Simulation summary

| compound | space group | system | theory | remark | E_surf [J m⁻²] |
|---|---|---|---|---|---|
| MgNi | Pm-3m | (111) surface | r2SCAN meta-GGA | - | 1.61 |
| N8NbTi7 | Fm-3m | (1 0 0) facet | r2SCAN meta-GGA | - | 1.49 |
| OsSbZr | F-43m | (1 0 0) facet | r2SCAN meta-GGA | - | 1.57 |
| orthorhombic Bi4O12Ti3 | Aea2 | (1 1 1) facet | r2SCAN meta-GGA | - | 0.92 |
| Ga3MoZn | R-3m | (11-20) facet | r2SCAN meta-GGA | - | 0.70 |
| Cu3Ge3Nd2Zn3 | P-62m | (10-11) facet | r2SCAN meta-GGA | - | 1.19 |
| Cu2S | Pn-3m | (210) surface | r2SCAN+rVV10 | - | 0.31 |
| Mg4O3Sc4 | F-43m | (3 3 1) facet | r2SCAN+rVV10 | - | 0.60 |
| PtSb2Sr4 | I-42d | (1 0 0) facet | r2SCAN meta-GGA | may be polar | 0.76 |
| O8Sn3Zn2 | C2/m | (1 0 0) facet | r2SCAN meta-GGA | - | 0.37 |
| CaCu6O8 | Fm-3m | (2 1 1) facet | r2SCAN meta-GGA | - | 0.87 |
| Cd2Te3Zn | P42/mmc | (1 1 1) facet | r2SCAN+rVV10 | - | 0.18 |
| Te4Y3 | Pm-3m | (1 1 0) facet | r2SCAN+rVV10 | - | 0.66 |
| Cd3GeHg3Sb3Se12Tl | R3 | (10-11) facet | r2SCAN+rVV10 | may be polar | 0.52 |
| Bi2NiO4 | P4/ncc | (1 1 2) facet, spin-restricted | r2SCAN+U | - | 0.66 |
| Zn4TeS3 | I-42m | (110) surface | r2SCAN+rVV10 | - | 0.57 |